{"compound": "SnSi5C6", "space_group": "P3m1", "system": "neutral vacant Si site (site 3 of 5), relative to the pure elements, supercell of 36 atoms", "method": "MACE-MPA-0 (machine-learned potential)", "formation energy E_f [eV]": 5.69}
{"compound": "zinc-blende gallium(III) phosphide", "measured": "electron mass 0.25 m_e (n-type, cyclotron mass, B along [100], pulsed-field cyclotron resonance)", "method": "WC", "CBM effective mass [m₀]": 0.31}
{"compound": "ZrGeSi4N8", "space_group": "C2/m", "system": "neutral vacant Zr site, 56 atoms per supercell", "method": "GGA-PBEsol", "remark": "doubtful: the moment doesn't fit the electron count, so bands are partly filled on this k-mesh", "M_tot per cell [Bohr magnetons]": 3.334, "highest spin magnetic moment among all atomic sites [Bohr magnetons]": 0.327}
{"compound": "MnP-type palladium monosilicide", "space_group": "Pnma", "system": "(100)-oriented surface, 13.9 Å slab", "method": "GGA-PBE", "density of electronic states g(E) within roughly 0.2 eV on either side of the Fermi level [states/eV per atom]": 0.382}
{"compound": "aluminium phosphide (AlP)", "system": "(110)-oriented slab, approximately 8 Å thick", "method": "GGA-PBE", "cell length a [Å]": 3.895, "cell length b [Å]": 5.508, "mean nearest-neighbor separation [Å]": 2.346, "vertical height h between the lowest and highest atoms [Å]": 6.227}
{"compound": "NiIn2", "space_group": "I4/mcm", "system": "(101)-oriented surface, 10.5 Å slab", "method": "GGA-PBE", "remark": "doubtful", "density of electronic states g(E) within roughly 0.2 eV on either side of the Fermi level [states/eV per atom]": 0.609}
{"compound": "beta-gallia", "space_group": "C2/m", "system": "N replacing O (site 3 of 3), 1 of 18 replaced", "method": "r²SCAN", "ΔE_sub [eV]": 4.62}
{"compound": "NbWS4", "space_group": "Cm", "system": "sheet, 1 layer", "method": "vdW-DF-cx", "remark": "doubtful: it includes the strain energy of another functional's geometry", "E_f [eV atom⁻¹]": -1.10}